compound & symmetry & method & remark & top zone-centre optical mode [cm⁻¹] \\
\hline
titanium niobium germanide TiNb4Ge3 & I4/mcm & PET-OMAD-S (machine-learned potential) & without LO-TO splitting & 329 \\
K4MgCdSn2 intermetallic & P-6m2 & PET-MAD-S 1.6 (machine-learned potential) & without LO-TO splitting & 199 \\
LaCuGa intermetallic & P-62m & PET-OMAD-S (machine-learned potential) & without LO-TO splitting & 226 \\
Ru2CuAl6 intermetallic & C2/m & MACE-MPA-0 (machine-learned potential) & without LO-TO splitting & 403 \\
Sr8MgIn2 intermetallic & Immm & DFT (PBEsol) & without LO-TO splitting & 148 \\
Cu2GeSe2Te & Imm2 & MACE-MPA-0 (machine-learned potential) & without LO-TO splitting & 229 \\
Nb2TiC3 & C2/m & SevenNet-l3i5 (machine-learned potential) & without LO-TO splitting & 690 \\
Mg3Pd2In & P4/mmm & MACE-MPA-0 (machine-learned potential) & without LO-TO splitting & 266 \\